- hexagonal Se4Ti3 (P63/m): r2SCAN meta-GGA magnetisation μ0M 0.004 T, spin polarization at the Fermi level -9 %
- tetragonal CaNiP2V (I-4m2): r2SCAN meta-GGA magnetisation μ0M 0.15 T, spin polarization at the Fermi level 57 %